formula & space group & system & functional & result \\
\hline
(110)-oriented BiAgSr$_{2}$ surface & Fm-3m & film thickness 11.2 Å & MACE-MPA-0 (machine-learned potential) & surface formation energy 0.45 J/m² \\
GaSiTe$_{4}$ & I-4 & S dopant on a Te site, sublattice concentration 1/20 & optB88-vdW & D(E) averaged from about 0.4 eV below to about 0.4 eV above E$_{F}$ 0.520 states/eV per atom \\